Calculated properties

crystal  symmetry  system  theory  remark  result
kesterite copper zinc tin sulfide  -  (001) biaxial strain, ε = +1%  r²SCAN  -  calculated bandgap energy 0.46 eV
Ge<sub>2</sub>SiN<sub>4</sub>  P2<sub>1</sub>/m, #11  uniaxially strained by -1% along [100]  HSE06@PBE  -  calculated bandgap energy 4.26 eV
GeSi<sub>2</sub>  P3m1, #156  -  revPBE  -  atomic volume 21.8 Å³ per atom
TiO2-II  Pbcn  -1% uniaxial strain along [010]  PET-MAD-S 1.6 (machine-learned potential)  -  strain energy 0.707 meV per atom; uniaxial stress (tension positive) -2.185 GPa
AlSc<sub>5</sub>N<sub>6</sub>  C2/m, #12  -  revPBE  -  calculated bandgap energy 0.24 eV
CrWSe<sub>4</sub>  P-6m2, #187  -  rev-vdW-DF2  -  enthalpy of formation -0.51 eV per atom
Ta<sub>2</sub>YLaO<sub>8</sub>  P2, #3  -  MACE-MPA-0 (machine-learned potential)  -  G<sub>H</sub> 57.48 GPa; E<sub>Hill</sub> 150.0 GPa; Poisson's ratio from the Hill-averaged bulk and shear moduli 0.304; longitudinal sound speed in the polycrystalline material 5.260 km s⁻¹; speed of sound (shear waves, polycrystal) 2.789 km s⁻¹; θ<sub>D</sub> from the mean sound velocity 390.3 K
AlB<sub>5</sub>N<sub>6</sub>  R32, #155  uniaxially strained by +0.8% along [11-20]  PBE+D3(BJ)  -  average Poisson strain -0.138 %
MoSSe  P-3m1, #164  -  rev-vdW-DF2  -  crystallographic density D<sub>x</sub> 6.055 g/cm^3; nearest-neighbor distance averaged over all atoms 2.467 Å; lattice parameter along the a axis 3.225 Å; c-axis length 12.60 Å; mean distance between the molybdenum site and the 6 closest atoms 2.494 Å
Co<sub>6</sub>NbTi  P4/mmm, #123  (001) biaxial strain, ε = +1.5%  r²SCAN  -  (001) out-of-plane strain -1.499 %
Bi<sub>3</sub>SbSeTe<sub>5</sub>  Cm, #8  (100) biaxial strain, ε = +1%  PET-OMat-S+D3(BJ) (machine-learned potential)  -  strain energy 0.975 meV per atom; average of the two in-plane principal stresses (tension taken as positive) 0.496 GPa
elemental silver  Im-3m, #229  -  GGA-PBE  -  electronic DOS in a window of about ±0.2 eV centered on the Fermi energy 0.287 states/eV per atom; ⟨v<sub>F</sub>⟩ 13.73 10⁵ m/s; elastic constant C<sub>11</sub> 82.77 GPa; elastic constant C<sub>12</sub> 91.40 GPa; elastic constant C<sub>44</sub> 53.57 GPa
Pb<sub>3</sub>CaI<sub>8</sub>  -  2D sheet, biaxially strained in plane by +3%  PET-MAD-S 1.6 (machine-learned potential)  without LO-TO splitting  highest-frequency Γ mode without LO–TO splitting 162 cm-1
Ru2Rh3Co3  P3m1  +3% biaxial strain in the (0001) plane  GGA-PBEsol  -  magnetization M 0.80 μ_B/atom
Zn<sub>4</sub>CdS<sub>4</sub>Te  R3m, #160  (0001) biaxial strain, ε = +1%  GGA-PBE  -  strain energy 1.348 meV per atom; average of the two in-plane principal stresses (tension taken as positive) 1.091 GPa
matlockite-type BaFCl  -  -  GGA-PBE  -  θ<sub>D</sub> from the mean sound velocity 232.9 K